{"formula": "K2NaLiSSe", "sg": "Pmm2", "xc": "PET-MAD-S 1.6+D3(BJ) (machine-learned potential)", "remark": "without LO-TO splitting", "highest-frequency Γ mode without LO–TO splitting [cm-1]": 307}
{"formula": "Zr₂Se", "sg": "P6₃/mmc, No. 194", "case": "biaxially strained by +0.5% in the (112̄0) plane", "xc": "PBEsol", "remark": "without LO-TO splitting", "highest-frequency Γ mode without LO–TO splitting [cm-1]": 243}
{"formula": "ZrNb3C4", "sg": "Pmmm", "xc": "PET-OMat-S (machine-learned potential)", "remark": "without LO-TO splitting", "highest-frequency Γ mode without LO–TO splitting [cm-1]": 625}
{"formula": "AgPdIn₂Bi₂", "sg": "F222, No. 22", "xc": "HSE06", "remark": "without LO-TO splitting", "highest-frequency Γ mode without LO–TO splitting [cm-1]": 146}
{"formula": "K₂GeSnBi₂", "sg": "P3m1, No. 156", "xc": "HISS", "remark": "without LO-TO splitting", "highest-frequency Γ mode without LO–TO splitting [cm-1]": 194}
{"formula": "Mg₂PdO₄", "sg": "Cmmm, No. 65", "xc": "PBEsol", "remark": "without LO-TO splitting", "highest-frequency Γ mode without LO–TO splitting [cm-1]": 594}
{"formula": "NiAs-type magnesium telluride", "sg": "P6₃/mmc, No. 194", "xc": "r2SCAN", "remark": "without LO-TO splitting", "highest-frequency Γ mode without LO–TO splitting [cm-1]": 308}
{"formula": "Ta₂NbMoS₈", "sg": "Pmm2, No. 25", "xc": "HSE06+D3(BJ)", "remark": "without LO-TO splitting", "highest-frequency Γ mode without LO–TO splitting [cm-1]": 437}